Calculated properties

Zirconium-site tantalum (Ta_Zr) in ZrPt3Si4 in Pm, monoclinic (ε_biaxial = -3%, strain plane (001) in the ordered-cell basis, doping level 1/4) was studied in DFT (PBE) (remark: doubtful: it includes the strain energy of another functional's geometry), where its substitution energy equals 0.2 eV.

Within PBE0@PBE, a sheet of LiBiCl4 in C2/m (2 layers) is found to have an ionisation energy of 8.5 eV.

Within PW91, neutral antisite indium on the gold sublattice (In_Au) in Au2CuIn in P4/mmm, tetragonal (32-atom supercell at +1% (001) epitaxial strain) is found to have a density of states N(E) averaged over approximately EF ± 0.4 eV of 0.295 states/eV per atom.

Co5Pd3N2 in I4/mmm, tetragonal was studied in DFT (PBE), where its volume per atom equals 12 Å^3/atom.

A sheet of theophrastite (H2NiO2) (1-layer-thick film) was studied in r²SCAN+rVV10, where its hole effective mass (harmonic mean over directions) equals 1.148 m_e and its maximum atom-resolved spin moment equals 1.685 Bohr magnetons.

Within DFT (LDA), neutral hydrogen at an interstitial site (H_i) in GeSi2 in Imm2, orthorhombic (periodic cell with 30 atoms) is found to have a calculated maximum bandgap in the neighbourhood of the Fermi energy of 0.356 eV and a calculated gap between the highest occupied and lowest unoccupied levels of 0.000 eV.

Cu substituting for Cd in zinc-blende CdSe in F-43m (1 in 16) was studied in DFT (PBEsol), where its substitution energy equals 1.4 eV.

Within DFT (PBE), Ta3TiSi4 in Fmmm, orthorhombic is found to have a volume per atom of 16 Å^3/atom.

The (100) facet of TiGeO4 in Pmn21, orthorhombic (4.4-Å-thick slab) was studied in HSEsol, where its calculated bandgap energy equals 2.5 eV.

Vanadium-site titanium (Ti_V) in rock-salt VC (12.5% Ti doping) was studied in DFT (LDA), where its lattice constant a equals 4.108 Å, its average nearest-neighbor distance at the 6-coordinate dopant site equals 2.079 Å and its volume change per atom equals 1.496 %.

The (10-10) facet of Li2ZrF6 in P-31m, trigonal (8.6-Å-thick slab) was studied in DFT (PBEsol), where its calculated bandgap energy equals 6.8 eV.

Within DFT (PBE), the (101) facet of TiV4Si3 in I4/mcm, tetragonal (4.2-Å-thick slab) is found to have a surface energy per unit area of 2.1 J m-2.

Silicon-site indium (In_Si) in WSiC2 in R3m, rhombohedral (1 of 7 replaced) was studied in DFT (LDA), where its density of states N(E) averaged over approximately EF ± 0.4 eV equals 0.401 states/eV per atom.

Zr2MoWTe16 in I422 was studied in DFT (PBEsol), where its volume per atom equals 29 Å^3/atom.

The (110) facet of B3 AlAs (18.1-Å-thick slab) was studied in HSE06@PBE, where its calculated lowest direct bandgap equals 2.202 eV. In the lab, bulk AlAs (zincblende, F-43m) shows a smallest direct gap of 3.03 eV (300 K, excitonic gap, high impurity content, photoluminescence).

Within DFT (PBEsol), the (0001) facet of C40 NbSi2 (6.6-Å-thick slab) is found to have an electron work function of 4.1 eV. Experimentally, NbSi2 (P6222) has a work function of 4.18 eV (298 K).

The (110) facet of Ti2CN in P4/mmm, tetragonal (6.4-Å-thick slab) was studied in DFT (PBE), where its average distance from each atom to its closest neighbor equals 2.097 Å, its slab thickness d between the centres of the outermost atoms equals 4.433 Å and its shortest interatomic distance equals 2.030 Å.

ordered Cs2Te0.5Se2.5 in Cm, monoclinic was studied in MACE-MPA-0 (machine-learned potential), where its bulk elastic modulus equals 12 GPa.

The (110) facet of AgCuAl2 in Pmmm, orthorhombic (4.1-Å-thick slab) was studied in DFT (PBEsol) (remark: doubtful), where its density of states N(E) averaged over approximately EF ± 0.2 eV equals 0.404 states/eV per atom.

Within DFT (PBE), neutral oxygen at an interstitial site (O_i) in Al4Hf2C5 in R-3m, rhombohedral (periodic cell with 33 atoms) is found to have a maximum host-atom displacement of 0.328 Å.

In4TeSe2S in R3m, rhombohedral was studied in RPBE+D3, where its calculated maximum bandgap in the neighbourhood of the Fermi energy equals 0.348 eV and its calculated gap between the highest occupied and lowest unoccupied levels equals 0.348 eV.

The (10-10) facet of ordered PbS0.75Se0.25 in R-3m, rhombohedral (4.9-Å-thick slab) was studied in DFT (PBE), where its ionisation energy equals 4.8 eV.

The (110) facet of face-centered cubic Co (7.5-Å-thick slab) was studied in DFT (r2SCAN), where its density of states N(E) averaged over approximately EF ± 0.2 eV equals 0.934 states/eV per atom, its degree of spin polarisation around EF equals -64.43 % and its maximum atom-resolved spin moment equals 2.053 Bohr magnetons.

The (100) surface of VMnSi4 in C2/m (15.1 Å film) was studied in MACE-MPA-0 (machine-learned potential), where its surface energy per unit area equals 1.5 J m-2.